First-principles data

## MoZr2C2N (P3m1, trigonal)
DFT-PBEsol results
bulk modulus K: 271 GPa

## Mg3ZnO4 (I4/mmm, tetragonal), ε_biax = +1.2% in the (001) plane
DFT-PBEsol results
bulk modulus K: 155 GPa

## Nb3CN (R3m, rhombohedral)
PET-OMat-S (machine-learned potential) results
bulk modulus K: 239 GPa

## B3N2P (I-4m2, tetragonal)
GFN1-xTB (tight binding) results
bulk modulus K: 277 GPa

## InGaAsSb (P4mm, tetragonal)
DFT-PBEsol results
bulk modulus K: 46 GPa

## CdTe, pressurized to 4 GPa
DFT-PBEsol results
bulk modulus K: 60 GPa
experiment: CdTe (cubic ZnS type, F-43m) at ambient pressure: bulk modulus 42 GPa (mean cation polyhedral modulus, equals crystal's by symmetry)

## TaCo2Al (P4/mmm, tetragonal)
DFT-r2SCAN results
bulk modulus K: 219 GPa

## GaSb
DFT-PBEsol results
bulk modulus K: 52 GPa
experiment: bulk modulus 56.4 GPa (single crystal, 298 K, from single-crystal elastic constants)